First-principles data

Q: What does r2SCAN+rVV10//rev-vdW-DF2 give for the reaction Co(tmeda)Cl2* → Co(tmeda)Cl* + Cl* on Si-terminated CoSi2(111) precovered with 5.4 CH3 per nm² (1.49 nm² cell, tmeda: tetramethylethylenediamine) (remark: the same calculation in rev-vdW-DF2 missed its lab check on clean surfaces' barriers; the surface itself rearranges; the barrier may be too low, as DFT didn't follow the whole path; the clean surface was searched harder than the layer)?
A: The ΔEa,app (covered − clean), with gas-phase reference states is 0.53 eV.

Q: What does rev-vdW-DF2 give for the reaction N2O* → NO* + N* on Ir(111) precovered with 7.8 Cl per nm² (1.03 nm² cell) (remark: this method missed its lab check on clean surfaces' barriers; the search may have missed a lower arrangement of the layer; an earlier saddle may be higher; it binds differently on the clean surface)?
A: The ΔEa,app (covered − clean), with gas-phase reference states is 1.05 eV.

Q: What does optB88-vdW//rev-vdW-DF2 give for the dissociation of adsorbed SiH2I2 into adsorbed SiHI2 and adsorbed H on the Si-terminated (011) surface of IrSi (b < a < c setting) precovered with 5.1 F per nm² (surface cell area 1.57 nm²) (remark: the same calculation in rev-vdW-DF2 missed its lab check on clean surfaces' barriers; the saddle is mainly another motion than the bond's breaking; the clean surface's value is doubtful)?
A: The ΔEa,app (covered − clean), with gas-phase reference states is -0.15 eV.

Task: estimate the rev-vdW-DF2 result for the Rh(111) surface step CH3CH(CH3)OH(a) → CH3CH(CH3)O(a) + H(a) (1.9 MeCp/nm² preadsorbed) (surface cell area 1.57 nm²) (remark: this method missed its lab check on clean surfaces' barriers; it binds differently on the clean surface; the clean surface's cell may differ in width).
Answer: ΔEa,app (covered − clean), with gas-phase reference states -0.06 eV

Task: estimate the rev-vdW-DF2 result for the elementary step Nb(CH3)3Cl2* → Nb(CH3)2Cl2* + CH3* over the Si termination of NbSi2(10-12) in the presence of preadsorbed iodine (5.2 atoms/nm²) (surface cell area 1.53 nm²) (remark: this method missed its lab check on clean surfaces' barriers; the layer rearranges into a higher form than its reference, and a lower one may exist; it binds differently on the clean surface).
Answer: ΔEa,app (covered − clean), with gas-phase reference states 3.15 eV

Q: What does rev-vdW-DF2 give for the reaction CH3OH* → CH3* + OH* on Ru(10-15) precovered with 1.8 acac per nm² (1.69 nm² cell, acac: acetylacetonate) (remark: this method missed its lab check on clean surfaces' barriers; the barrier may be too high, as the path starts above the reactants' lowest state; the clean surface was searched harder than the layer; the clean surface's cell may differ in width)?
A: The ΔEa,app (covered − clean), with gas-phase reference states is 0.31 eV.

Task: estimate the r2SCAN+rVV10//rev-vdW-DF2 result for the reaction Cu(hfac)(cod)* → Cu(CF3C(O)CC(CF3)O)(cod)* + H* on Al-terminated θ-CuAl2(001) precovered with 21.9 Cu per nm² (1.83 nm² cell, cod: 1,5-cyclooctadiene, hfac: hexafluoroacetylacetonate) (remark: the same calculation in rev-vdW-DF2 missed its lab check on clean surfaces' barriers; the barrier may be far too high, as the path may not begin at the reactant's lowest pose; counts from the reactant's rearranged layer; the top may be too high, as its layer is in a higher form than the reactant's; the layer is metastable; the clean surface was searched harder than the layer; it binds differently on the clean surface).
Answer: ΔEa,app (covered − clean), with gas-phase reference states -0.27 eV

Q: What does r2SCAN+rVV10//rev-vdW-DF2 give for the reaction H2* → 2 H* on Al-terminated Al3Ta(110) precovered with 3.6 N(CH3)2 per nm² (1.4 nm² cell) (remark: the same calculation in rev-vdW-DF2 missed its lab check on clean surfaces' barriers; the saddle is mainly another motion than the bond's breaking; it binds differently on the clean surface)?
A: The ΔEa,app (covered − clean), with gas-phase reference states is -0.13 eV.

Task: estimate the rev-vdW-DF2 result for the reaction SiH2I2* → SiHI2* + H* on Co/Si-terminated CoSi(100) precovered with 1.9 (Cp) per nm² (surface cell area 1.56 nm²) (remark: this method missed its lab check on clean surfaces' barriers; the clean surface's cell may differ in width; the clean surface's value is doubtful).
Answer: ΔEa,app (covered − clean), with gas-phase reference states -0.20 eV

Task: estimate the RPBE//rev-vdW-DF2 result for the surface reaction Ti(CH3)Cl3_ad → Ti(CH2)Cl3_ad + H_ad on Si-precovered, Si-terminated C54-TiSi2(111) (8.8 Si_ad nm⁻²) (surface cell area 1.36 nm²) (remark: the clean surface was searched harder than the layer; only an estimate, as no saddle converged).
Answer: ΔEa,app (covered − clean), with gas-phase reference states 0.14 eV

Q: What does rev-vdW-DF2 give for the reaction Ni(iPr-amd)2* → Ni(iPr-amd)* + iPr-amd* on Al/Ni-terminated NiAl(110) precovered with 21.9 Ni per nm² (1.64 nm² cell, iPr-amd: N,N'-diisopropylacetamidinate) (remark: this method missed its lab check on clean surfaces' barriers; the barrier may be far too high, as the path may not begin at the reactant's lowest pose; the surface itself rearranges; the program warned about an electronic state; the clean surface was searched harder than the layer; it binds differently on the clean surface)?
A: The ΔEa,app (covered − clean), with gas-phase reference states is -2.03 eV.

Q: What does r2SCAN+rVV10//rev-vdW-DF2 give for the reaction Ru(chd)(CO)3* → Ru(cyclo[CH2CHCHCHCHCH])(CO)3* + H* on Al-terminated RuAl(100) precovered with 16.1 H per nm² (1.61 nm² cell, chd: 1,3-cyclohexadiene) (remark: the same calculation in rev-vdW-DF2 missed its lab check on clean surfaces' barriers; it binds differently on the clean surface)?
A: The ΔEa,app (covered − clean), with gas-phase reference states is -0.62 eV.

Task: estimate the RPBE//rev-vdW-DF2 result for HCOOH* dissociation to HCOO* + H* on I/Mo(321) with 5.4 I atoms/nm² (surface cell area 1.11 nm²).
Answer: ΔEa,app (covered − clean), with gas-phase reference states 0.84 eV

Task: estimate the optB88-vdW//rev-vdW-DF2 result for the reaction Ti(N(CH3)2)2Cl2* → Ti(N(CH3)2)Cl2* + N(CH3)2* on Al-terminated Al3Ti(110) precovered with 8.6 Cl per nm² (1.4 nm² cell) (remark: the same calculation in rev-vdW-DF2 missed its lab check on clean surfaces' barriers; the surface itself rearranges; the program warned about an electronic state; may include a further rebuilding of the surface; the layer is metastable; only an estimate, as no saddle converged; it binds differently on the clean surface).
Answer: ΔEa,app (covered − clean), with gas-phase reference states 4.16 eV

Task: estimate the rev-vdW-DF2 result for MoF6* → MoF5* + F* over Si-terminated tetragonal MoSi2(112) in the presence of 3.2 N(CH3)2 per nm² (surface cell area 1.24 nm²) (remark: this method missed its lab check on clean surfaces' barriers; the saddle is mainly another motion than the bond's breaking; the clean surface's value is doubtful; it binds differently on the clean surface).
Answer: ΔEa,app (covered − clean), with gas-phase reference states 0.11 eV

Task: estimate the rev-vdW-DF2 result for SiHI2(a) → SiI2(a) + H(a) on Si-terminated Mo3Si(110) predosed to a coverage of 14.8 N atoms/nm² (surface cell area 1.35 nm²) (remark: this method missed its lab check on clean surfaces' barriers; the layer has a lower arrangement that the search missed; the surface itself rearranges; counts from the reactant's rearranged layer; the top may be too high, as its layer is in a higher form than the reactant's; may include a further rebuilding of the surface).
Answer: ΔEa,app (covered − clean), with gas-phase reference states 0.94 eV

Q: What does RPBE//rev-vdW-DF2 give for the elementary step SiH2Cl2* → SiHCl2* + H* on δ-phase Ni2Si(100) in the b < a < c axis setting (Ni termination) with Si pre-adsorbed at 13.4 per nm² (surface cell area 1.05 nm²) (remark: the surface itself rearranges; it binds differently on the clean surface)?
A: The ΔEa,app (covered − clean), with gas-phase reference states is 1.86 eV.

Q: What does RPBE//rev-vdW-DF2 give for the reaction Pt(CH3)3(Cp)* → Pt(cyclo[CCHCHCHCH])(CH3)3* + H* on Si-terminated PtSi(011) (axes b < a < c) precovered with 17.7 Pt per nm² (1.58 nm² cell) (remark: the surface itself rearranges; the clean surface was searched harder than the layer; it binds differently on the clean surface)?
A: The ΔEa,app (covered − clean), with gas-phase reference states is -0.20 eV.

Task: estimate the r2SCAN+rVV10//rev-vdW-DF2 result for the reaction Si2H6* → SiH3SiH2* + H* on Ni/Si-terminated NiSi(111) precovered with 8.6 CO per nm² (1.16 nm² cell) (remark: the same calculation in rev-vdW-DF2 missed its lab check on clean surfaces' barriers; the surface itself rearranges; the layer rearranges into a higher form than its reference, and a lower one may exist; it binds differently on the clean surface; the clean surface's value is doubtful).
Answer: ΔEa,app (covered − clean), with gas-phase reference states 1.60 eV

Task: estimate the r2SCAN+rVV10//rev-vdW-DF2 result for the reaction RhCl3* → RhCl2* + Cl* on Si-terminated MnP-type RhSi(011) (axes b < a < c) precovered with 7.6 Cl per nm² (surface cell area 1.58 nm²) (remark: the same calculation in rev-vdW-DF2 missed its lab check on clean surfaces' barriers; the layer rearranges into a higher form than its reference, and a lower one may exist).
Answer: ΔEa,app (covered − clean), with gas-phase reference states 1.95 eV

Task: estimate the RPBE//rev-vdW-DF2 result for the reaction (Cp)* → cyclo[CCHCHCHCH]* + H* on Si-terminated NiSi2(111) precovered with 7.8 O per nm² (surface cell area 1.15 nm²) (remark: the layer has a lower arrangement that the search missed; the surface itself rearranges; counts from the reactant's rearranged layer; the search may have missed a lower arrangement of the layer; may include a further rebuilding of the surface).
Answer: ΔEa,app (covered − clean), with gas-phase reference states 0.46 eV

Task: estimate the RPBE//rev-vdW-DF2 result for the reaction Sc(N(CH3)2)3* → Sc(N(CH3)2)2* + N(CH3)2* on Al/Sc-terminated Al3Sc(111) precovered with 6.9 CH3 per nm² (surface cell area 2.03 nm²) (remark: getting through the layer probably has a higher barrier; it binds differently on the clean surface).
Answer: ΔEa,app (covered − clean), with gas-phase reference states 2.81 eV

Q: What does rev-vdW-DF2 give for the reaction SiH3CH3* → CH3* + SiH3* on Ru/Si-terminated CsCl-type RuSi(110) precovered with 13.4 O per nm² (surface cell area 0.97 nm²) (remark: this method missed its lab check on clean surfaces' barriers; the layer has a lower arrangement that the search missed; the surface itself rearranges; counts from the reactant's rearranged layer; the top may be too high, as its layer is in a higher form than the reactant's; may include a further rebuilding of the surface; it binds differently on the clean surface)?
A: The ΔEa,app (covered − clean), with gas-phase reference states is 3.82 eV.